Simulation summary

| crystal | case | method | remark | result |
|---|---|---|---|---|
| CH3CHCHC adsorbed on Si-terminated C54-TiSi2(111) | - | optB88-vdW//rev-vdW-DF2 | the same calculation in rev-vdW-DF2 missed its lab check | reaction energy of formation from gaseous CH4 and gaseous H2 3.81 eV |
| monoclinic HfO2 (P21/c) | in-plane cell vectors of the polar phase's (001) plane scaled by -2% biaxial strain, own orientation of lowest energy | r²SCAN | not checked against measurements | mean static k value at fixed strain 16.8; clamped out-of-plane static dielectric constant with the long axis normal to the film and the 2-fold axis in-plane 14.5; direction-averaged optical permittivity 4.58; lowest principal static κ at fixed strain 14.1; intermediate principal value of the clamped static dielectric tensor 17.8; maximum principal value of the clamped static dielectric tensor (constant strain) 18.6 |
| clean p(2×2)-reconstructed Ge(100) surface with asymmetric (buckled) dimers after uptake of 9.4 H atoms/nm² | removal of one surface atom as GeH2(g), 1.28 nm^2 surface supercell | RPBE//r2SCAN+rVV10 | not checked against measurements; a rebuilt layer, which a real surface needn't reach; an upper bound | minimum removal energy over the sites sampled, any ligands coming from the surface 2.72 eV |
| α-gallium(III) nitride | vacancy-boron pair (V_Ga–B_Ga), total magnetization (μB): 2 for q = -1, 1 for q = -2 | r²SCAN | such barriers missed their lab check, and real ones can be far lower | classical electron capture barrier at charge -1 from the configuration coordinate diagram 0.37 eV; Marcus barrier for conduction-band electron capture by the -1 charge state 0.27 eV; Marcus barrier for hole capture in charge state -2 0.67 eV |